When S$_{5}$V$_{2}$ (P2$_{1}$/m) is calculated with BEEF-vdW (remark: doubtful: it includes the strain energy of another functional's geometry), the E$_{form}$ is -0.56 eV/atom. When Hg$_{3}$Ru$_{2}$Y (P6/mmm) is calculated with rev-vdW-DF2 (remark: doubtful: it includes the strain energy of another functional's geometry), the E$_{form}$ is 0.29 eV/atom. When A15 PbV$_{3}$ is calculated with HSE06 hybrid DFT, the E$_{form}$ is 0.14 eV/atom. When Ti4AlN3 (P63/mmc) is calculated with r2SCAN meta-GGA, the E$_{form}$ is -1.67 eV/atom. When WMoRu5Ag (Amm2) is calculated with GGA-PBEsol, the E$_{form}$ is 0.12 eV/atom. We ran GGA-PBEsol on HfP$_{2}$Ti$_{3}$ (I4mm) and found that its E$_{form}$ is -1.17 eV/atom. We ran GGA-PBEsol on Al2Te3 (I41md) and found that its E$_{form}$ is -0.36 eV/atom. In the lab, Al2Te3 (phase not stated) shows a formation enthalpy of -318.8 kJ/mol (298 K). We ran LAK on Co$_{5}$Mo$_{3}$ (P4/mmm) (remark: not the ground state; doubtful: it includes the strain energy of another functional's geometry) and found that its E$_{form}$ is 0.24 eV/atom. When As$_{2}$O$_{6}$Pb (P$\bar{3}$1m) is calculated with GGA-PBEsol, the E$_{form}$ is -1.38 eV/atom. We ran GGA-PBEsol on Al2TeSe (Ima2) and found that its E$_{form}$ is -0.29 eV/atom. When Au$_{2}$CaMgSi$_{2}$ (P$\bar{3}$m1) is calculated with r2SCAN meta-GGA, the E$_{form}$ is -0.51 eV/atom. When AuIrMo (P2$_{1}$/m) is calculated with r2SCAN+rVV10, the E$_{form}$ is 0.04 eV/atom. We ran GGA-PBEsol on the lead beryllium zinc selenide PbBeZn2Se4 (P3m1, No. 156) and found that its E$_{form}$ is -0.52 eV/atom. We ran HSE06 hybrid DFT on MgCrCo2B4 (Pmmm) and found that its E$_{form}$ is -0.04 eV/atom. We ran r2SCAN meta-GGA on CuIn$_{4}$Ni$_{2}$ (R$\bar{3}$m) and found that its E$_{form}$ is -0.06 eV/atom. We ran HSE06 hybrid DFT on Ba2CuPd3Zn4 (C222) and found that its E$_{form}$ is -0.47 eV/atom. We ran HSE06 hybrid DFT on Mg2HfGeO6 (R3) (R3 order with 54% unlike pairs) and found that its E$_{form}$ is -2.74 eV/atom. When Co2PtAl4 (Imm2) is calculated with BLYP (remark: doubtful: it includes the strain energy of another functional's geometry), the E$_{form}$ is -0.41 eV/atom. We ran HSE06 hybrid DFT on ScTaNi4Ga2 (P-6m2) and found that its E$_{form}$ is -0.51 eV/atom. When Al$_{4}$B$_{3}$GaP$_{8}$ (Cm) is calculated with DFT-LDA (remark: doubtful: it includes the strain energy of another functional's geometry), the E$_{form}$ is -0.28 eV/atom. When Fe2Ru9Pd (P4/mmm) is calculated with rMS-RPBEl (remark: doubtful: it includes the strain energy of another functional's geometry), the E$_{form}$ is 0.18 eV/atom. When F$_{6}$Li$_{2}$Sn (R3) is calculated with PBEsol+D3, the E$_{form}$ is -2.75 eV/atom. When W3Ag2Ni (P4/mmm) is calculated with r2SCAN+rVV10, the E$_{form}$ is 0.54 eV/atom. When In2Te2S3 (C2/m) is calculated with PBEsol+D3 (remark: doubtful: it relaxed to a cell whose proportions differ from the given one's by over 8%), the E$_{form}$ is -0.36 eV/atom.